Task: estimate the r2SCAN+rVV10 result for the Pt_5 cluster supported on bare rutile TiO2(110) (lowest heaped or upright form) (remark: depends on the slab's thickness).
Answer: d_min(Pt-Pt) in the cluster 2.56 Å, shortest adsorbate–O(surface) distance 2.07 Å, cluster charge by Bader (QTAIM) partitioning 0.41 e, sum of the Hirshfeld spin moments of the cluster atoms 0.0 μ_B and cluster–support adhesion energy, E_adh (gas-phase cluster fixed in the adsorbed geometry as reference, positive for binding) 6.25 eV